In2 O4 Sr1 (R-3m) | r2SCAN+rVV10 | computed minimum direct band gap 1.312 eV; vs experimental value: In2 O4 Sr1 (tunnel structure, Pnma): band gap 3.6 eV
Ge5 Pb3 Se2 Te6 (Cm), [100] axis strained uniaxially by -0.5% | hybrid DFT (HSE06) | computed minimum direct band gap 0.783 eV
Ge1 Mg1 O6 Zn4 (P3), cell parameters taken from MgCdZn4O6 | DFT (r2SCAN) (remark: doubtful: a control may not isolate what it is meant to, or may not be quite as described) | computed minimum direct band gap 2.004 eV
Mg2 Se2 Te1 Zn1 (I-4m2) | hybrid DFT (HSE06) | computed minimum direct band gap 2.633 eV
ordered Sn0.4Ge0.6S0.2Te0.8 (C2/m) | hybrid DFT (HSE06) | computed minimum direct band gap 0.422 eV
Mg6SeS2Te3 (P31m), +1% biaxial strain in the (0001) plane, other dimensions held | hybrid DFT (HSE06) | computed minimum direct band gap 2.447 eV | reciprocal of the direction-averaged inverse hole effective mass 0.490 m_0 | strain energy 1.742 meV atom⁻¹ | ⟨σ∥⟩ (tension positive) 0.982 GPa
Al2 Lu1 O6 Y1 (P-3m1), cell parameters taken from YLuSc2O6 | hybrid DFT (HSE06) | computed minimum direct band gap 4.619 eV
PtSe5SF2 (P1), on the lattice of NiSe5SF2 | hybrid DFT (HSE06) | computed minimum direct band gap 2.102 eV
C4H6AuF6N2P (Pa-3), [110] axis strained uniaxially by +2% | r2SCAN+D3(BJ) (remark: doubtful: the cells may differ in a second way, such as a distortion that only some of them made, so their differences needn't come from the stated change) | computed minimum direct band gap 5.034 eV
Cs1 Ge1 S3 (P-1) | hybrid DFT (HSE06) | computed minimum direct band gap 2.670 eV
K5AgO2Te (P4/mmm) | HISS | computed minimum direct band gap 3.206 eV | reciprocal of the direction-averaged inverse hole effective mass 1.206 m_0 | Hill shear modulus 11.20 GPa | aggregate Young's modulus Y (VRH) 29.18 GPa | c11 44.42 GPa | c12 9.58 GPa
Hf1 Pt1 S4 (P1), P = 3 GPa | DFT (LDA) | computed minimum direct band gap 0.599 eV
Ag3 O4 V1 (Imm2) | hybrid DFT (HSE06) | computed minimum direct band gap 2.004 eV
Mo1 S4 Sr1 (I4_1/amd) | M06-SX | computed minimum direct band gap 2.136 eV
Br3 Pb1 Rb1 (R-3c) | mBEEF | computed minimum direct band gap 2.605 eV
ordered MgS0.125Se0.875 (P3m1), (0001) biaxial strain, ε = -4.5% | hybrid DFT (HSE06) | computed minimum direct band gap 3.583 eV | strain energy 30.28 meV atom⁻¹ | ⟨σ∥⟩ (tension positive) -4.343 GPa
C6H2B2Cl2O4 (P-1), at 6 GPa | DD-RSH-CAM | computed minimum direct band gap 5.759 eV
Ga1 O3 Sb1 (Pm-3m) | WC | computed minimum direct band gap 1.086 eV
C6H12S2 (P-1), at 0.5 GPa | evGW0@r2SCAN | computed minimum direct band gap 5.284 eV
ordered Mg0.5Cd0.5S0.5Se0.5 (R3m) | TASK | computed minimum direct band gap 2.810 eV
Cd5HgS5Te (P3m1), at 4 GPa | hybrid DFT (HSE06) | computed minimum direct band gap 0.460 eV
Cs2 Mg1 Si1 (Cmcm) | DFT (PBEsol) | computed minimum direct band gap 0.323 eV
Be3 Mg2 Se4 Te1 (Imm2) | DFT (PBEsol) | computed minimum direct band gap 1.654 eV
SiSeS (P-4m2) | DFT (LDA) | computed minimum direct band gap 0.659 eV
S4 Si1 Zn2 (I-42d) | sX-LDA | computed minimum direct band gap 3.057 eV
S (C2/m), P = 2 GPa | r2SCAN+D3(BJ) | computed minimum direct band gap 1.194 eV
cubic ScPb2TaO6 | B1WC (remark: doubtful: the step to a band edge, which was taken from another method's bands, may not hold here) | computed minimum direct band gap 3.935 eV
Ag2O (Imma) | DFT (r2SCAN) | computed minimum direct band gap 1.091 eV; vs experimental value: Ag2O (Pn-3m): band gap 1.46 eV
Al3 Ga1 N7 Sc3 (R3m), [1-100] axis strained uniaxially by -1% | rSCAN | computed minimum direct band gap 2.248 eV
In2 O6 Sr3 (I4/mmm), (001) biaxial strain, ε = -0.75% | LAK | computed minimum direct band gap 2.562 eV
chalcopyrite AgAlS2, (100) biaxial strain, ε = +1% | B1WC | computed minimum direct band gap 3.006 eV; vs experimental value: unstrained AgAlS2 (chalcopyrite, I-42d): band gap 3.13 eV
ordered In0.25Al0.75P0.5As0.5 (Cmm2), cell parameters taken from GaAl3P2As2 | DD-RSH-CAM | computed minimum direct band gap 1.949 eV